First-principles data

Q: What does DD-RSH-CAM give for ordered Mg0.5Zn0.5Te (space group Pmn2_1, no. 31) (uniaxial strain ∥ [100]: +3%)?
A: The calculated band gap is 2.74 eV.

Q: What does evGW0@r²SCAN give for CH4N2O (space group Pnma)?
A: The calculated band gap is 8.22 eV.

Q: What does DFT-PBEsol give for Ca2TaO3 (space group C2/m) (remark: doubtful: it relaxed to a cell whose proportions differ from the given one's by over 8%)?
A: The calculated band gap is 0.00 eV.

Task: estimate the MN15 result for MgBeSi2As4 (space group I-4, no. 82).
Answer: calculated band gap 2.97 eV

Q: What does HSEsol give for a sheet of Sn2S3Se?
A: The calculated band gap is 1.80 eV.

Task: estimate the DFT-PBEsol result for LaIrFeB2 (space group I-4m2, no. 119).
Answer: calculated band gap 0.00 eV

Q: What does HSE06@PBE give for a nanosheet of ordered Sb2S0.5Se0.5Te2 (uniaxial ε = -1% along the shortest lattice translation)?
A: The calculated band gap is 1.17 eV.

Task: estimate the hybrid DFT (HSE06) result for ordered ZnS0.2Te0.8 (space group Imm2, no. 44).
Answer: calculated band gap 2.02 eV